{"formula": "bare monoclinic HfO2(001)", "case": "surface Hf atom (bonded to 6 O and H; 1.2 Å below the adsorbate-free surface's top heavy atom) beside intact adsorbed Si2H6, coverage 0.95 per nm²", "xc": "PBEsol ΔSCF on r²SCAN+rVV10 geometries", "remark": "its lab check passed, but had no case like this; the surface is metastable, as it has a lower form; at best metastable, as a reacted form is lower; a bond of the surface opens; less sure for a transition metal in a compound", "ΔEB(Hf 4f7/2) relative to the substrate line [eV]": 0.01}